Simulation summary

silicon dangling-bond defect with one germanium, one oxygen and one silicon neighbor close to the interface of SiO2 on Si0.5Ge0.5(001) strained to the silicon lattice constant, 0.7 Å into the Si0.5Ge0.5 from interface 2, total charge 0, reaction: Si-H + HF → Si-F + H2 | r2SCAN (remark: one path at one site in one model; the products have a lower arrangement; not checked against measurements) | E_final − [E(isolated neutral passivated site) + E(HF, gas)]: -0.45 eV